Au3Ca2Ga4Rh in #115, neutral Rh antisite on the Au site (Rh_Au) (5-fold site), 30 atoms per supercell by r2SCAN → density of states within about 0.4 eV of the Fermi level 0.418 states/eV per atom
Al8C3N4 in #166, Br-on-C substitution (Br_C) (4-fold site), sublattice concentration 1/9 by vdW-DF3-opt1 → density of states within about 0.4 eV of the Fermi level 0.146 states/eV per atom
SnGe in P-4m2 by MS-PBEl → density of states within about 0.4 eV of the Fermi level 0.117 states/eV per atom
MoNb2Se8W in #187 by HISS → density of states within about 0.4 eV of the Fermi level 0.326 states/eV per atom
Al5Cu4Ru in #8 by optB88-vdW → density of states within about 0.4 eV of the Fermi level 0.325 states/eV per atom
P3V5 in #193, Te-on-P substitution (Te_P), sublattice concentration 1/12 by HSE03+SOC → density of states within about 0.4 eV of the Fermi level 0.655 states/eV per atom
AgAu2Sn in #123, neutral Au vacancy (V_Au), 32 atoms per supercell by r2SCAN → density of states within about 0.4 eV of the Fermi level 0.305 states/eV per atom
Pd2TiZn3 in #99, Al-on-Zn substitution (Al_Zn) (next to 5 Pd, 1 Ti and 8 Zn), sublattice concentration 1/12 by r2SCAN → density of states within about 0.4 eV of the Fermi level 0.468 states/eV per atom, spin polarisation near the Fermi level 4.47 %, largest spin moment on one atom 0.428 μB
AlC2InV4 in #187 by r2SCAN → density of states within about 0.4 eV of the Fermi level 0.603 states/eV per atom
Mg5AgSn4 in P4/mmm, neutral H interstitial, 40-atom cell by PBEsol → density of states within about 0.4 eV of the Fermi level 0.423 states/eV per atom
Au2CoCu3Sn6 in #156, Ni-on-Cu substitution (Ni_Cu) (next to 1 Co, 1 Cu and 6 Sn), sublattice concentration 1/9 by PBEsol → density of states within about 0.4 eV of the Fermi level 0.441 states/eV per atom
MgO8Ti4 in #119, neutral O vacancy (V_O) (3-fold site), 26 atoms per supercell by PBEsol (remark: doubtful: the average over energy may be far from the value at the Fermi level itself, and can even change the other way) → density of states within about 0.4 eV of the Fermi level 0.417 states/eV per atom
InPRh2 in #59, neutral In vacancy (V_In), 32 atoms per supercell by HSE06 → density of states within about 0.4 eV of the Fermi level 0.281 states/eV per atom
Ta2W2MoN5 in P-6m2, neutral Mo vacancy, 40-atom cell by r2SCAN → density of states within about 0.4 eV of the Fermi level 0.321 states/eV per atom
NbRhSi in Pnma, Co substituting for Rh, 1 in 8 by r2SCAN → density of states within about 0.4 eV of the Fermi level 0.389 states/eV per atom
AuBa3Ga in #69, neutral Ga vacancy (V_Ga), 30 atoms per supercell by HSE06 → density of states within about 0.4 eV of the Fermi level 0.725 states/eV per atom